[r2SCAN+rVV10] Bi₂Se₃ (0001) deposited on Si (111): smallest cross-interface atomic separation = 2.31 Å
[r2SCAN+rVV10] BaHBr (101) deposited on GaAs (110): ideal work of separation (W_sep) = 0.421 J/m2, smallest cross-interface atomic separation = 2.52 Å, interface dipole (ID) = -0.476 eV
[r²SCAN] Ti3VC4 [Cmmm]: net magnetization = 0.00 Bohr magnetons per atom
[HSE06] CaIn₂P₂ [P6₃/mmc]: smallest HSE06 direct gap between the first and second conduction bands near the band edge (up to 5 eV) = 0.08 eV
[r²SCAN] BaIn₆Sn [P4/mmm]: E_f = -0.30 eV atom⁻¹
[r2SCAN+rVV10 with HSE06 band edges] HfRu (110)/HfS₂ (0001) contact (remark: this method failed a lab check: a barrier's change between two metals on one substrate): n-type Schottky barrier = 0.220 eV, p-type Schottky barrier = 1.63 eV
[r2SCAN+rVV10] MgB₄ (001) deposited on WSe₂ (0001), lattice match 2: smallest cross-interface atomic separation = 2.89 Å
[r2SCAN+rVV10] R-3m CsICl2(12-32) on I-42d CuInSe2(110): ideal work of separation (W_sep) = 0.226 J/m2, smallest cross-interface atomic separation = 2.69 Å, interface dipole (ID) = -1.30 eV
[r²SCAN] Y₂Si [I4/mmm]: V/N = 25.4 A^3/atom
[r2SCAN with HSE06 band edges] Al3Be on amorphous HfO2 (remark: a learned potential made the glass; doubtful): p-type Schottky barrier = 4.48 eV
[r2SCAN+rVV10] Co₂FeAl (110) deposited on perovskite CaSnO₃ (001): smallest cross-interface atomic separation = 1.85 Å, interface dipole (ID) = 1.28 eV
[r2SCAN+rVV10] CaMg₂Sb₂ (0001) deposited on MoSe₂ (0001): ideal work of separation (W_sep) = 0.430 J/m2, smallest cross-interface atomic separation = 2.83 Å, interface dipole (ID) = -0.629 eV